* single gas-phase pair of neutral N and Re atoms, pair energy minus the sum of the isolated-atom energies, lowest state found: scalar-relativistic PBE0 (remark: not checked against measurements) E_int at R = 0.5 Å 781.5 eV, E_int at R = 0.6 Å 429.2 eV, E_int at R = 0.7 Å 240.0 eV
* α-In2Se3-structured Ga2S3 single layer, under +4% biaxial strain, relaxed from a polar initial structure, fourfold-coordinated metal at the bottom and sixfold-coordinated metal on top: HSE06 on r²SCAN+rVV10 geometries (remark: not checked against measurements) out-of-plane 2D polarisation (positive upwards) -13.51 pC/m, step in the planar-averaged electrostatic potential, upper vacuum minus lower -1.526 V
* SiC in F-43m, intrinsic stacking fault on (111), under 2% compressive biaxial strain in the plane, repeated every 51 Å: HSE06 on r²SCAN geometries (remark: not checked against measurements; a shift away from the gap comes only from the repetition; not converged with the faults' spacing) calculated band gap reduction 0.020 eV, ΔEv relative to the perfect crystal 0.055 eV, E_CBM − E_CBM(perfect crystal) 0.035 eV
* lone bismuth adatom on suspended monolayer 1H-WSe2 with one W and three of its coordinating Se atoms missing, cut from the upper surface, adsorbed from below: r²SCAN+rVV10 (remark: this method missed its lab check) h above the central plane of the sheet -2.22 Å
* amorphous InGaZnO4 of low density (4.75 g/cm³), O atom (bonded to 2 In and 2 Zn; 3.47 Å from the defect) at an O vacancy (charge +2; the missing O was bonded to 1 In, 1 Ga and 1 Zn; nearest metals Ga at 2.1 Å, In at 2.5 Å, Zn at 2.5 Å, In at 3.3 Å and Ga at 3.4 Å): LAK on r²SCAN geometries (remark: such values missed their lab check; a learned potential made the glass) C_Q (e²qQ/h) of ¹⁷O 2.14 MHz
* single gas-phase pair of neutral B and Ag atoms, unrestricted formalism, lowest electronic state obtained: scalar-relativistic r²SCAN net unpaired electron count at an internuclear distance of 0.9 Å 0.00, net unpaired electron count at an internuclear distance of 1 Å 0.00, net unpaired electron count at an internuclear distance of 1.1 Å 0.00, net unpaired electron count at an internuclear distance of 1.2 Å 0.00, net unpaired electron count at an internuclear distance of 1.3 Å 0.00, net unpaired electron count at an internuclear distance of 1.4 Å 0.00
* hydrogen interstitial near the heterointerface of an amorphous Al2O3 film on amorphous InGa3Zn2O8, 0.6 Å deep in the amorphous Al2O3 measured from interface #1, number of O bonds 1 for charge +1 e and 2 for charge -1 e: TASK (remark: one site in one model; one charge is only metastable; the H stays a proton, with its electrons on the stack's own atoms; the same calculation in HSE06 missed its lab check) +1/0 CTL referenced to the VBM of amorphous InGa3Zn2O8 4.39 eV, +1/-1 CTL referenced to the VBM of amorphous InGa3Zn2O8 2.86 eV
* Si(100)-(2×1), with one Cl on each dimer atom, one impact of a neutral 25 eV Ar atom, incident along the normal, aimed at a point 0.1 Å from the highest Si atom, on a line that passes 0.75 Å from Cl 1.9 Å above the top and 0.10 Å from Si at the top, slab at 0 K, at the moment of the greatest force on the projectile: PBEsol on r²SCAN geometries (remark: not checked against measurements; one trajectory, not a mean) system potential energy measured from that of the unperturbed target and the free projectile 10.01 eV
* gallium nitride in P6_3mc, (11-20)-oriented surface, N atom 1.59 Å beneath the outermost atom of a 19.1 Å wurtzite slab, cleaved across a 1.59 Å interplanar gap to expose Ga and N on each face and relaxed with 1×1 periodicity: DFT-r2SCAN outward displacement from the ideal bulk position 0.01 Å, magnitude of the lateral shift from the unrelaxed bulk position 0.01 Å, Bader charge -1.61 e, closest N-Ga contact 1.929 Å
* Pca21-phase HfO2 doped with 12.5% La and 6.25% Ti (cation-site basis) and containing 3.12% compensating O vacancies (O-site basis), no applied stress, random alloy modelled by one Hf26La4Ti2O62 SQS, single-domain, axis convention: 1 the longest axis, 3 parallel to P on the fluorite-referenced branch: r²SCAN+rVV10 (remark: not checked against measurements; the polar phase is strongly distorted) C11 262 GPa, C22 353 GPa, C33 340 GPa, C23 135 GPa, C13 82 GPa, C12 123 GPa
* dissociation of adsorbed SiH2SiH2 into 2 adsorbed SiH2 on the Si-terminated NbSi2(10-12) surface: RPBE//rev-vdW-DF2 (remark: an adsorbate has partly split) activation energy from the adsorbed reactant 0.38 eV
* SiClN(CH3)2 adsorbed on the (110) facet of Mo5Si3 with Si as the terminating layer: optB88-vdW//rev-vdW-DF2 (remark: the same calculation in rev-vdW-DF2 missed its lab check) formation energy referenced to gas-phase CH4, NH3, SiH4, HCl and H2 -0.66 eV
* Mo_5/1T-PtSe2 (monolayer), lowest-energy flat-lying configuration: r²SCAN+rVV10 (remark: the flat form isn't level) minimum Mo-Mo interatomic distance in the cluster 2.20 Å, shortest distance to a surface Se atom 2.37 Å, Bader net charge on the supported cluster (positive = electron-deficient) 2.06 e, Hirshfeld net spin population N↑ − N↓ of the cluster 1.7 μB, energy to detach the cluster from the support with its shape held frozen (positive if bound) 6.68 eV
* neutral loss of Br from rearranged gaseous SeO2Br⁺ yielding the fragment ion SeO2⁺: ωB97M-V//ωB97X-D3(BJ) (remark: not checked against measurements) energy change on dissociation at 0 K 2.72 eV
* reaction Mo(C6H6)2* → Mo(cyclo[CCHCHCHCHCH])(C6H6)* + H* on Mo(110) precovered with 11.4 O per nm², A = 1.75 nm²: optB88-vdW//rev-vdW-DF2 (remark: the same calculation in rev-vdW-DF2 missed its lab check on clean surfaces' barriers; the layer has a lower arrangement that the search missed; the barrier may be too high, as the path starts above the reactants' lowest state; the layer rearranges into a higher form than its reference, and a lower one may exist) ETS − E(gas-phase reactant) -0.67 eV
* gas-phase reaction Sc(OiPr)3 + H2O → Sc(OH)(OiPr)2 + iPrOH: transition-state theory on r²SCAN-D4//PBE0-D3(BJ) (remark: not checked against measurements; the saddle lies below the separated products; the reactants first form a complex; the barrier from the reactants' complex may be much higher) log10 k_eff (s⁻¹) per molecule at 100 Pa co-reactant pressure and 400 °C 6.7
* monoclinic hafnium oxide in P2_1/c, K replacing Hf (KHf): DFT-r2SCAN (remark: this charge state isn't settled) K–O nearest-neighbour bond length for charge +1 2.32 Å, off-center distance of the K dopant, charge state +1 0.92 Å, K–O nearest-neighbour bond length for charge -1 2.32 Å, off-center distance of the K dopant, charge state -1 0.20 Å, K–O nearest-neighbour bond length for charge -2 2.32 Å, off-center distance of the K dopant, charge state -2 0.19 Å
* methylated a-SiO2 slab modeling SiOCH, bearing 2.8 Si-CH3 groups and 1.4 OH groups per nm², reaction O-H* + MoO2Cl2 → O-MoO2Cl* + HCl at a full inhibitor layer of butylphosphonic acid (bound by BuPO3H2 + OH* → PC4H10O3* + H2O; 0.7 per nm²), supercell area of 1.45 nm²: HSE06-D3(BJ)//r²SCAN+rVV10 (remark: not checked against measurements; one patch of a glass that a learned potential made; the separated products may be too high; the slab may have a lower form) E(separated products) − E(separated reactants) 0.31 eV
* I atom elimination from PH2I upon gas-phase electron capture to leave the PH2⁻ anion: ωB97M-V//ωB97X-D3(BJ) (remark: not checked against measurements) thermochemical onset at 0 K 0.87 eV
* amorphous In-Ga-Zn oxide (In:Ga:Zn = 2:1:1), In atom (with a share of the trapped electrons; neighbours O at 2.09, 2.26 and 2.32 Å; nearest metal Zn at 2.60 Å; 3.84 Å from the defect) at interstitial H (charge -1; as a hydroxyl; nearest metals Ga at 2.4 Å, Zn at 2.5 Å, In at 2.6 Å, Zn at 2.7 Å and Ga at 3.1 Å): r²SCAN ΔSCF (remark: not checked against measurements; a learned potential made the glass; metals trap two of the electrons, and in HSE06 such forms are almost never as stable as charge +1; includes a lasting rearrangement of the glass; without the cell's charged background, about 0.2 eV higher per unit of positive charge) indium 3d core-level binding energy minus its mean value in the film without defects 0.00 eV
* non-crystalline SiCN hydrogenated to 39 at.% H (cell formula Si36N22C28H54), reaction Si-H + HBr → Si-Br + H2 of one molecule with one Si-H bond, Si–H 1.5 Å, one bond taken as typical, target Si bearing 1 H, 1 N and 2 C, outgoing H linked to 1 Si: PBE0-D3(BJ) on r²SCAN+rVV10 geometries (remark: the same calculation in r2SCAN+rVV10 missed its lab check on reaction energies; the glass is a bond-switching model) E(reacted glass) + E(gas-phase by-product) − E(pristine glass) − E(gas-phase reactant) -1.05 eV
* non-crystalline In-Ga oxide of metal composition In:Ga = 1:5, O atom (bonded to 2 In and 1 Ga; 3.40 Å from the defect) at an O vacancy holding two H (charge 0; as two H on metals; the missing O was bonded to 1 In and 3 Ga; nearest metals Ga at 2.1 Å, Ga at 2.1 Å, In at 2.3 Å, Ga at 2.8 Å and In at 3.5 Å): DFT-r2SCAN (remark: such values missed their lab check; a learned potential made the glass) C_Q (e²qQ/h) of ¹⁷O 5.53 MHz, asymmetry parameter of the nuclear quadrupole interaction 0.66
* As-doped 3C-SiC (F-43m) with 3.12% of the Si sites substituted (1.5×10²¹ cm⁻³), neutral dopants in a periodic supercell, undoped r2SCAN lattice parameters, without SOC: DFT-r2SCAN (remark: the same calculation in HSE06 missed its lab check) calculated carrier-induced bandgap shift at matched electron density (undoped host, uniform neutralising background) -0.013 eV, electron optical mass in the jellium-doped pure host at equal carrier density 0.371 mₑ, Drude plasma frequency of the pristine host with the same electron concentration and a uniform compensating background 2.37 eV
* surface-bound SiF3N(CH3)2 on PtSi (011) in the b < a < c axis setting, Si-terminated: optB88-vdW//rev-vdW-DF2 (remark: the same calculation in rev-vdW-DF2 missed its lab check) surface binding energy of the adsorbate, Eb (negative if bound) -0.89 eV, formation energy referenced to gas-phase CH4, NH3, SiH4, HF and H2 -3.67 eV
* (21-33) twin in hcp Os: DFT-PBEsol (remark: not checked against measurements) interfacial work of separation 5.95 J/m^2
* hexagonal 2H-MoSe2 (P63/mmc) with Se sites 1.56% occupied by P (5.0×10²⁰ dopants/cm³), layered bulk, neutral dopants in a periodic supercell, undoped r2SCAN+rVV10 lattice parameters, without SOC: LAK on r²SCAN+rVV10 geometries (remark: the same calculation in HSE06 missed its lab check) c-axis optical effective mass of the pure host with the Fermi level rigidly shifted to give the same hole density 1.34 mₑ, rigid-band basal-plane (⊥ c) hole optical mass of the dopant-free host at the same carrier concentration 0.872 mₑ
* wurtzite AlN co-doped with Zn (16.7% of cation sites) and Hf (16.7% of cation sites), (0001) film, +3% biaxial strain, one Al32Zn8Hf8N48 SQS: r²SCAN+rVV10 (remark: not checked against measurements) vL along c at constant D 7.20 km/s
* gas-phase dissociative ionization e⁻ + ZnMe(iBu) → Zn(iBu) + CH3⁺ + 2 e⁻: ωB97M-V//ωB97X-D3(BJ) (remark: not checked against measurements) thermochemical onset at 0 K 12.87 eV
* AlN (wurtzite), B content 8.33% of cation sites, (0001) film, +3% biaxial strain, one Al44B4N48 SQS: DFT-r2SCAN (remark: the same calculation in r2SCAN+rVV10 missed its lab check) high-frequency relative permittivity ε∞ perpendicular to c 4.35, electronic contribution-only relative permittivity ε∞,33, 3 ∥ c 4.46
* InF3(01-12), reaction In* + 3 F* + 2 SiBr4(g) → In vacancy + InFBr2(g) + 2 SiFBr3(g) at a top In atom (originally bonded to 6 F), 1.17 nm² cell: r²SCAN+rVV10 (remark: this method missed its lab check on which materials etch) energy change of the overall reaction per etched atom 2.26 eV
* Si-doped Pca21 ZrO2, 6.25% of cation sites, with (010)-layered dopants occupying adjacent cation planes in sequence, σ = 0, Zr30Si2O64 supercell: DFT-r2SCAN (remark: not checked against measurements) calculated E_gap (counting any defect levels) 4.31 eV
* (2×2)-O/Ru(0001) (0.25 ML, hcp hollow), surface Ru atom (bonded to O and 9 Ru, and to F of the adsorbate; 1.2 Å below the adsorbate-free surface's top heavy atom; one of 3 alike) beside reacted NF3 (split into FN (on Ru) and 2 × F (on Ru)), surface concentration Γ = 0.99 nm⁻²: r²SCAN ΔSCF on r²SCAN+rVV10 geometries (remark: its lab check passed, but had no case like this; other products may be lower) Fermi-referenced Ru 3d5/2 XPS binding energy calibrated to a single measured peak 280.25 eV, EB(Ru 3d5/2) − EB(substrate Ru 3d5/2) 0.25 eV, Ru 3d5/2 CLS in the initial-state approximation, relative to the substrate peak 0.31 eV, Ru 3d5/2 final-state shift vs. the substrate line -0.06 eV